Simulation summary

Formula; Symmetry; Case; Theory; Remark; Result; experiment
hexagonal ScGa2; P6/mmm, hexagonal; -; LDA; without LO-TO splitting; highest zone-center phonon 256 cm-1; -
orthorhombic Ti5Ru; Cmmm, orthorhombic; -; PBEsol+DMFT; -; theoretical band gap 0.00 eV; -
tetragonal V4GaGe; P4/mmm, tetragonal; -; r²SCAN; -; "lattice constant a 3.153 Å; lattice constant c 8.196 Å; density 7.054 g/cm³; mean distance to the nearest neighbour 2.582 Å"; -
Al3N2P; I-4m2; -; LDA; without LO-TO splitting; highest zone-center phonon 665 cm-1; -
rhombohedral RbClF2; R-3m, rhombohedral; -; GGA-PBEsol; without LO-TO splitting; highest zone-center phonon 459 cm-1; -
tetragonal SrBe2P2; I4/mmm, tetragonal; -; WC; -; theoretical smallest direct gap 0.758 eV; -
ThSi2-type yttrium disilicide; I4_1/amd, tetragonal; -3% [100] uniaxial strain; HISS; -; theoretical band gap 0.00 eV; unstrained YSi2 (phase not stated): band gap 0 eV (metallic, no gap)
D019 Fe3Ga; P63/mmc; +1.6% biaxial strain in the (10-10) plane, other dimensions held; GGA-PBEsol; -; "mean distance to the nearest neighbour 2.476 Å; shortest distance from Fe to its first shell of neighbours 2.449 Å; longest distance from Fe to its first shell of neighbours 2.700 Å"; -